Simulation summary

AlIn₂O₄ (R3̄m, #166) by r2SCAN -> net magnetization 0.00 μ_B/atom
MoGa₂O₅ (P1̄, #2) by r2SCAN -> net magnetization 0.00 μ_B/atom
Li3Sb (Fm-3m) by r2SCAN -> net magnetization 0.00 μ_B/atom
SrSi8 (R-3m) by r2SCAN -> net magnetization 0.00 μ_B/atom
CrGa₃Te₆ (R3̄m, #166) by r2SCAN+rVV10 -> net magnetization 0.33 μ_B/atom
NiCu₃O₆ (R3̄, #148) by r2SCAN+U -> net magnetization 0.20 μ_B/atom
zinc aluminum selenide (ZnAl₂Se₄) (P4̄2m, #111) by r2SCAN -> net magnetization 0.00 μ_B/atom
InRuCa₃P₄ (Cmc2₁, #36) by r2SCAN -> net magnetization 0.00 μ_B/atom